crystalline InGaZnO4 (R3m) at a substitutional Re doping level of 1.4×10²¹/cm³ (Zn-site fraction 11.1%), crystal with Ga and Zn in separate layers, periodic array of neutral dopants, at the undoped r2SCAN lattice, site symmetry 1, no spin-orbit coupling by HSE06 on r2SCAN geometries (remark: not checked against measurements; another form is close in energy, and other methods may prefer it) → shift of the valence band edge on doping (aligned at the host's cores) -0.125 eV, spectral weight kept by the valence band edge 63 %, share of the valence band edge on Re 0.6 %, shift of the conduction band edge on doping (aligned at the host's cores) -0.067 eV, spectral weight kept by the conduction band edge 72 %, share of the conduction band edge on Re 9.6 %
Mg-doped AlP (F-43m, 7.6×10²⁰ cm⁻³, 3.12% of Al sites substituted), periodic array of neutral dopants, at the undoped r2SCAN lattice, no spin-orbit coupling by LAK on r2SCAN geometries (remark: not checked against measurements) → shift of the valence band edge on doping (aligned at the host's cores) 0.092 eV, spectral weight kept by the valence band edge 89 %, share of the valence band edge on Mg 1.0 %, shift of the conduction band edge on doping (aligned at the host's cores) 0.050 eV, spectral weight kept by the conduction band edge 99 %, share of the conduction band edge on Mg 0.4 %
C-doped InSb (F-43m, 2.3×10²⁰ cm⁻³, 1.56% of In sites substituted), periodic array of neutral dopants, at the undoped r2SCAN+rVV10 lattice, no spin-orbit coupling by LAK on r2SCAN geometries (remark: not checked against measurements) → shift of the valence band edge on doping (aligned at the host's cores) -0.012 eV, spectral weight kept by the valence band edge 97 %, share of the valence band edge on C 0.2 %
β-Ga2O3 (space group C2/m) doped with 6.3×10²⁰ cm⁻³ Y substituting for 1.67% of the Ga, periodic array of neutral dopants, site beside 6 O, at the undoped r2SCAN lattice, no spin-orbit coupling by TASK on r2SCAN geometries (remark: not checked against measurements) → shift of the valence band edge on doping (aligned at the host's cores) -0.007 eV, spectral weight kept by the valence band edge 98 %, share of the valence band edge on Y 0.2 %, shift of the conduction band edge on doping (aligned at the host's cores) 0.060 eV, spectral weight kept by the conduction band edge 97 %, share of the conduction band edge on Y 0.3 %
Sc-doped GaP (F-43m, 7.7×10²⁰ cm⁻³, 3.12% of Ga sites substituted), periodic array of neutral dopants, at the undoped r2SCAN lattice, no spin-orbit coupling by r²SCAN (remark: not checked against measurements) → shift of the valence band edge on doping (aligned at the host's cores) -0.067 eV, spectral weight kept by the valence band edge 97 %, share of the valence band edge on Sc 3.4 %, shift of the conduction band edge on doping (aligned at the host's cores) -0.129 eV, spectral weight kept by the conduction band edge 71 %, share of the conduction band edge on Sc 29 %
In2O3 (space group Ia-3) with 6.25% of the In atoms replaced by Pb (1.9×10²¹ cm⁻³), periodic array of neutral dopants, site beside 6 O, at the undoped r2SCAN lattice, site symmetry 2, no spin-orbit coupling by HSE06 on r2SCAN geometries (remark: not checked against measurements; another form is close in energy, and other methods may prefer it; its carriers are neither clearly free nor bound) → shift of the valence band edge on doping (aligned at the host's cores) -0.030 eV, spectral weight kept by the valence band edge 99 %, share of the valence band edge on Pb 0.5 %
CdTe (F-43m) with As on 1.56% of the Te sites (2.3×10²⁰ cm⁻³), periodic array of neutral dopants, at the undoped r2SCAN+rVV10 lattice, no spin-orbit coupling by TASK on r2SCAN geometries (remark: not checked against measurements) → shift of the valence band edge on doping (aligned at the host's cores) 0.060 eV, spectral weight kept by the valence band edge 90 %, share of the valence band edge on As 5.2 %, shift of the conduction band edge on doping (aligned at the host's cores) 0.010 eV, spectral weight kept by the conduction band edge 100 %, share of the conduction band edge on As 0.7 %
3C-SiC (F-43m) with Tl on 3.12% of the C sites (1.5×10²¹ cm⁻³), periodic array of neutral dopants, at the undoped r2SCAN lattice, no spin-orbit coupling by r²SCAN (remark: not checked against measurements) → shift of the valence band edge on doping (aligned at the host's cores) -0.279 eV, spectral weight kept by the valence band edge 80 %, share of the valence band edge on Tl 1.7 %, spin splitting of the valence band edge (minority minus majority) 0.023 eV